First-principles data

Bi₃SbS₆, two-dimensional crystal | DFT-r2SCAN | calculated min. direct gap: 1.446 eV
HgNi₃O₄ (space group Pm3̄n, cubic) | DFT-r2SCAN | atomic volume: 10.2 Å³/atom
ordered In₀.₂₅Ga₀.₇₅Te₀.₃₇₅Se₀.₆₂₅ (space group P3m1, trigonal) | PBE+D3(BJ) | atomic volume: 27.7 Å³/atom
Al2AsSb (space group R3m) | DFT (LDA) | m_h* (harmonic average over directions): 0.175 mₑ | G_H: 36.50 GPa | E_VRH: 91.85 GPa | elastic tensor component C11: 117.5 GPa | elastic tensor component C12: 38.35 GPa
Nb4VC2N3 (space group P-6m2), -2.25% uniaxial strain along [11-20] | PET-MAD-S 1.6 (machine-learned potential) | atomic volume: 10.6 Å³/atom
ordered Cd₀.₅Hg₀.₅Se (space group R3m, rhombohedral) | PET-OMat-S (machine-learned potential) (remark: without LO-TO splitting) | maximum zone-center phonon frequency (no LO-TO splitting): 168 cm⁻¹
MgCaTe₂Se₈ (space group I4̄, tetragonal), at 4 GPa | PET-OMat-S (machine-learned potential) | atomic volume: 25.1 Å³/atom
Cd6S2Se3Te (space group P3m1) | Stillinger-Weber (force field) | G_H: 30.57 GPa | E_VRH: 76.95 GPa | elastic tensor component C11: 94.07 GPa | elastic tensor component C12: 33.35 GPa | elastic tensor component C13: 30.36 GPa | elastic tensor component C33: 102.2 GPa